Computed values

According to G0W0 from r2SCAN + r2SCAN relaxation energies, Be on the Ce site in ceria (CeO2) (remark: r2SCAN misplaces the host's 4f levels; a charge may not be stable; the host's gap may be too narrow; the carriers probably lie mostly on the host's atoms; not converged with the cell's size; not checked against measurements) has a (3+/2+) CTL above the VBM of 0.66 eV. According to DFT (r2SCAN), Tc on the Si site in beta-Si3N4 (net spin moment: 1 μB for charge -2, 0 μB for charge -3, metastable defect configuration for charge -2) (remark: one charge is never the lowest (negative U); this method missed its lab check) has a (2-/3-) CTL above the VBM of 2.88 eV and a (2-/3-) CTL below the CBM of 2.11 eV. According to hybrid DFT (HSE06), K on the Zr site in ordered Hf0.5Zr0.5O2 (#65) (remark: the host's gap may be too narrow) has a (+/0) CTL above the VBM of 0.83 eV, a (+/0) CTL below the CBM of 4.52 eV, a (0/3-) CTL above the VBM of 1.07 eV and a (0/3-) CTL below the CBM of 4.29 eV. According to DD-RSH-CAM, Gd on the B site in c-BN (remark: not converged with the cell's size; 4f levels left out) has a (+/0) CTL above the VBM of 0.79 eV and a (+/0) CTL below the CBM of 5.75 eV.